Computed values

[r2SCAN+SOC] HfTa2W3 in Cmm2: density of states within about 0.2 eV of the Fermi level = 0.857 states/eV per atom
[r2SCAN] TaNbCN in P63mc: density of states within about 0.2 eV of the Fermi level = 0.286 states/eV per atom
[HSE06] BaGe2 in R-3m, using the SrGe2 cell parameters: density of states within about 0.2 eV of the Fermi level = 0.146 states/eV per atom
[HISS] Mn2FeGa in P4/mmm (remark: doubtful: it relaxed to a cell whose proportions differ from the given one's by over 8%): density of states within about 0.2 eV of the Fermi level = 0.221 states/eV per atom, spin polarisation near the Fermi level = 5.38 %, largest spin moment on one atom = 4.289 μB
[HSE06] FeRh2In in P4/mmm: density of states within about 0.2 eV of the Fermi level = 0.164 states/eV per atom, spin polarisation near the Fermi level = 54.23 %, largest spin moment on one atom = 3.746 μB
[PBEsol] Rh5Cu in P4/mmm, at 16 GPa: density of states within about 0.2 eV of the Fermi level = 1.182 states/eV per atom
[BEEF-vdW] CoCuAl in I4mm: density of states within about 0.2 eV of the Fermi level = 0.497 states/eV per atom, mean Fermi velocity = 3.878 10⁵ m/s, Drude plasma energy (mean over directions) = 4.452 eV, Drude plasma energy (in the basal plane) = 4.272 eV, Drude plasma energy (along c) = 4.791 eV, resistivity times mean free path, ρλ (mean over directions) = 11.65 10⁻¹⁶ Ω m²
[vdW-DF2] RhGa2In in I-4m2: density of states within about 0.2 eV of the Fermi level = 0.571 states/eV per atom, mean Fermi velocity = 5.082 10⁵ m/s
[PBEsol] La4Au2O in I4/mmm: density of states within about 0.2 eV of the Fermi level = 0.800 states/eV per atom, shear modulus (Hill average) = 21.85 GPa, Young's modulus (Hill average) = 59.78 GPa, elastic constant C11 = 115.3 GPa, elastic constant C12 = 44.88 GPa, elastic constant C13 = 60.48 GPa
[BEEF-vdW] Ni6GeSi2 in P-6: density of states within about 0.2 eV of the Fermi level = 0.352 states/eV per atom
[r2SCAN] ScZnGaSi in Pmmm, using the ScZnGaAl cell parameters: density of states within about 0.2 eV of the Fermi level = 0.408 states/eV per atom, Drude plasma energy (mean over directions) = 6.716 eV, resistivity times mean free path, ρλ (mean over directions) = 9.843 10⁻¹⁶ Ω m²
[HSE06] BaPt4Zn in F-43m: density of states within about 0.2 eV of the Fermi level = 0.417 states/eV per atom
[PBEsol] Nb4B2SnSb in P-6m2, using the Nb4B2SnAs cell parameters: density of states within about 0.2 eV of the Fermi level = 0.302 states/eV per atom
[PBEsol+SOC] MnIr2 in Cmmm, +3.6% uniaxial deformation along [010]: density of states within about 0.2 eV of the Fermi level = 0.955 states/eV per atom, largest spin moment on one atom = 2.828 μB, largest orbital moment on one atom, in size = 0.129 μB
[OFR2] CaIrP in P-6m2: density of states within about 0.2 eV of the Fermi level = 0.653 states/eV per atom, mean Fermi velocity = 5.131 10⁵ m/s
[SCAN] InPd5As in P4/mmm: density of states within about 0.2 eV of the Fermi level = 0.151 states/eV per atom
[r2SCAN+SOC] Nb2Co in I4/mmm: density of states within about 0.2 eV of the Fermi level = 0.834 states/eV per atom, largest spin moment on one atom = 1.365 μB, largest orbital moment on one atom, in size = 0.057 μB
[PBEsol] MnAg2AuS4 in I-42m, biaxially strained by -0.5% in the (001) plane: density of states within about 0.2 eV of the Fermi level = 0.398 states/eV per atom, spin polarisation near the Fermi level = 64.68 %, largest spin moment on one atom = 1.962 μB, energy relative to the unstrained cell = 0.147 meV/atom, mean in-plane stress, positive in tension = -0.198 GPa
[LDA] ordered YTe0.5Se1.5 in P-4m2: density of states within about 0.2 eV of the Fermi level = 0.159 states/eV per atom
[BLYP] TiFeCoSi in F-43m, on the lattice of CrFeCoSi: density of states within about 0.2 eV of the Fermi level = 0.497 states/eV per atom, mean Fermi velocity = 2.173 10⁵ m/s, spin polarisation near the Fermi level = 88.73 %, largest spin moment on one atom = 0.554 μB
[optB88-vdW] CdSe in Fm-3m, -2% biaxial strain in the (001) plane: density of states within about 0.2 eV of the Fermi level = 0.291 states/eV per atom, mean Fermi velocity = 4.045 10⁵ m/s, energy relative to the unstrained cell = 7.381 meV/atom, mean in-plane stress, positive in tension = -2.670 GPa
[HSE06] MgAg4Sn in F-43m: density of states within about 0.2 eV of the Fermi level = 0.152 states/eV per atom, shear modulus (Hill average) = 33.48 GPa, Young's modulus (Hill average) = 87.14 GPa, elastic constant C11 = 105.3 GPa, elastic constant C12 = 57.14 GPa, elastic constant C44 = 41.73 GPa
[r2SCAN] LuTi2Ga4 in I4/mmm, +2.4% uniaxial strain along [001]: density of states within about 0.2 eV of the Fermi level = 0.742 states/eV per atom, energy relative to the unstrained cell = 4.397 meV/atom, uniaxial stress, positive in tension = 3.357 GPa
[HSEsol+SOC] CuAl in P4mm: density of states within about 0.2 eV of the Fermi level = 0.263 states/eV per atom